Computed values

Pd substituting for Hf in anatase HfO2 (I41/amd) (under -0.5% of biaxial strain in the (001) plane, 1 in 10) was studied in DFT (PBEsol), where its energy of substitution equals 10.82 eV.

A sheet of InSe was studied in DFT (PBEsol), where its in-plane ⟨Y2D⟩ equals 49.97 N/m.

Within PBE+D3, GeSi2C2Sn (I-4m2) is found to have a near-Fermi-level density of states (DOS, window half-width ≈ 0.4 eV) of 0.121 states/eV per atom.

Within DFT (PBE), the WC-type MoN (11-20) surface (slab thickness = 7.2 Å) is found to have an E_surf of 1.90 J m-2.

Cadmium on the calcium site in NiCa2H4 (Cmmm, No. 65) (1/8 substitution) was studied in DFT (r2SCAN) (remark: doubtful: it includes the strain energy of another functional's geometry), where its energy of substitution equals 1.38 eV.

Within SevenNet-0 (machine-learned potential), NiCuAl2 (P4/mmm) (remark: doubtful: it relaxed to a cell whose proportions differ from the given one's by over 8%) is found to have a polycrystalline shear modulus in the Voigt-Reuss-Hill approximation of 26.32 GPa, an E_Hill of 72.98 GPa, an elastic tensor component C11 of 163.8 GPa, an elastic tensor component C12 of 120.2 GPa, an elastic tensor component C13 of 96.32 GPa and an elastic tensor component C33 of 97.10 GPa.

The (11-20) surface of ScTiCN (R3m) (7.8 Å film) was studied in DFT (PBE), where its work function Φ equals 3.73 eV.

Selenium on the antimony site (next to 1 Al and 3 Ga) in Al2GaAsSb2 (P3m1, No. 156) (1/8 substitution) was studied in hybrid DFT (HSE06) (remark: doubtful), where its total spin magnetic moment of the cell equals 0.000 Bohr magnetons and its largest on-site spin moment equals 0.000 Bohr magnetons.

Within PBE+D3(BJ), a 2D sheet of GaCuBr4 (P2/m, No. 10) (3-layer) is found to have an EA of 4.87 eV.

TiWRu2 (P4/mmm) was studied in DFT (PBE), where its formation energy from the elements equals -0.27 eV atom⁻¹.

Within SevenNet-l3i5 (machine-learned potential), ordered ZrGe0.5Si0.5O4 (I-4, No. 82) is found to have a polycrystalline shear modulus in the Voigt-Reuss-Hill approximation of 81.51 GPa, an E_Hill of 217.1 GPa, an elastic tensor component C11 of 360.9 GPa, an elastic tensor component C12 of 178.6 GPa, an elastic tensor component C13 of 145.2 GPa and an elastic tensor component C33 of 294.3 GPa.

A (100)-oriented slab of SnNiAg2 (film thickness ~9 Å, plane indexed on the ordered lattice) was studied in DFT (PBEsol), where its unit-cell parameter a equals 4.811 Å, its b-axis length equals 5.888 Å, its nearest-neighbor distance averaged over all atoms equals 2.690 Å and its height difference Δz between the highest and lowest atoms equals 7.118 Å.

Zinc on the aluminum site (next to 6 Al and 8 Ru) in Al5Cu3Ru2 (P4/mmm, No. 123) (1/20 substitution) was studied in DFT (PBE) (remark: doubtful), where its energy of substitution equals 1.48 eV.

the WNb3 (110) surface (Fm-3m, No. 225) (slab thickness = 6.9 Å) was studied in PET-MAD-S 1.6 (machine-learned potential), where its E_surf equals 2.50 J m-2.

Within LAK, ordered Ta1.5Nb0.5ZrSn (Pm, No. 6) (remark: doubtful: it includes the strain energy of another functional's geometry) is found to have a mixing energy relative to Ta3Nb3Sn2 and Ta3Zr3Sn2 in the Pmm2 structure of 14.76 meV per atom.

Within PBE+D3(BJ), a 2D sheet of VTeSe (P3m1, No. 156) (3-layer) is found to have a cleavage energy of 0.65 J m-2.